| compound | case | theory | remark | reaction barrier referenced to the separately adsorbed reactants [eV] |
|---|---|---|---|---|
| surface step Al(CH3CH(CH2)CH3)* + H* → Al* + CH3CH(CH3)CH3* on the Al-terminated NiAl(100) surface | - | optB88-vdW//rev-vdW-DF2 | the same calculation in rev-vdW-DF2 missed its lab check | 1.97 |
| reaction Ir(Me-amd)(CO)2* + O* → Ir(Me-amd)(CO)* + CO2* on Ir(111) precovered with 7.4 O per nm² | 1.61 nm² cell, Me-amd: N,N'-dimethylacetamidinate | r²SCAN+rVV10//rev-vdW-DF2 | the same calculation in rev-vdW-DF2 missed its lab check on clean surfaces' barriers; the barrier may be too high, as the path starts above the reactants' lowest state; the barrier may be too low, as DFT didn't follow the whole path; DFT didn't follow the whole path | 1.87 |